Calculated properties

amorphous SiOCN (hydrogen content 11 at.%, cell composition Si$_{40}$O$_{40}$N$_{18}$C$_{10}$H$_{14}$), reaction Si-C + HF → Si-F + H-C of one molecule with one Si-C bond, at one 1.98 Å bond picked for a low transition state, with the attacked Si bonded to 2 O, 1 N and 1 C, and the leaving C to 2 H and 2 Si at angles of 97°, 109° and 140° to the bond / transition-state theory on r2SCAN+rVV10 (remark: not checked against measurements; the glass is a bond-switching model; no tunnelling or back reaction) / log10 of the prefactor in s⁻¹ (including the zero-point term, 900 °C) 13.0
gaseous SiPh⁺, singlet, cation of: phenylsilicon / ωB97X-D3(BJ) / Hirshfeld charge on the Si atom 0.68 e / Hirshfeld charge on the phenyl ligand 0.32 e
gas-phase dissociative electron attachment e⁻ + Zr(SMe)4 → Zr(SMe)3 + SMe⁻ / r2SCAN-D4//ωB97X-D3(BJ) (remark: not checked against measurements) / thermochemical threshold energy at 0 K 1.87 eV
otherwise H-terminated 4H-SiC(000$\bar{1}$) with bilayer steps, reaction SiH4(g) → SiH3* + H* (dissociative adsorption) at two neighbouring atoms of a step's edge (bare Si and bare Si), cell cross-section 2.62 nm² parallel to the surface / r2SCAN+rVV10 (remark: its electronic state is in doubt) / Si-Si distance at the transition state (a bond that the reaction forms) 3.01 Å / H-Si distance at the transition state (a bond that the reaction forms) 2.43 Å / Si-H distance at the transition state (a bond that the reaction breaks) 1.53 Å / lower bound on the transition state's imaginary frequency 131 cm-1